Computed values

thermal ALD cycle Nb(CH3O)5 → purge → SiH3Cl → purge for NbSi2 on the Si-terminated (10-12) surface of NbSi2, doses: 10 Pa for 2 s then 100 Pa for 10 s, with 5 s purges; a mean-field microkinetic model on optB88-vdW//rev-vdW-DF2 (worse than guessing on published processes) (remark: this model missed its lab check; growth from the precursor alone may be false; the model has no sink for the precursor's carbon, so any that stays limits growth; some by-products' volatility is assumed; saturation is unsure, as dense layers rebuild the surface; no growth of NbSi2, with solid SiC favoured; that may be false, as this functional puts deposition too far uphill; a gap in growth may be false, as a full layer can jam in the model); net Nb gain per ALD cycle at a substrate temperature of 200 °C: 0.00 atoms/nm²; net Si gain per ALD cycle at a substrate temperature of 200 °C: 0.00 atoms/nm²; net Nb gain per ALD cycle at a substrate temperature of 300 °C: 0.00 atoms/nm²; net Si gain per ALD cycle at a substrate temperature of 300 °C: 0.00 atoms/nm²